Calculated properties

Q: What does HSE give for ScNi₄Bi intermetallic [F-43m, no. 216]?
A: The magnitude of the largest Ni magnetic moment within atomic spheres is 0.64 μB and the magnitude of the largest Sc magnetic moment within atomic spheres is 0.17 μB.

Q: What does HSE give for CuV3O8 [Cm]?
A: The magnitude of the largest Cu magnetic moment within atomic spheres is 0.76 μB and the magnitude of the largest V magnetic moment within atomic spheres is 0.53 μB.

Experimentally, BaMnF4 (phase not stated) has an ordered moment of 4.8 μB (for Mn, low-temperature antiferromagnetic phase, moment in ab plane 9 degrees from b).
Task: estimate the HSE result for BaMnF₄ (barium manganese fluoride) [I4₁/amd, no. 141].
Answer: magnitude of the largest Mn magnetic moment within atomic spheres 4.08 μB

Task: estimate the HSE result for CsCr₂SnO₈ (cesium chromium tin oxide) [C2/m, no. 12].
Answer: magnitude of the largest Cr magnetic moment within atomic spheres 0.45 μB